## free-standing (010) slab of nonpolar orthorhombic (Pbcn) ZrO$_2$ with 6 cation layers, indexed with a = 5.0 Å, b = 5.6 Å, c = 5.2 Å, coverage of 1 H$_2$O per 26 Å² on each surface
r2SCAN+rVV10 results
remark: not checked against measurements
ΔE$_{bulk}$ of the parent phase relative to the m-phase (P21/c): 142.5 meV per cation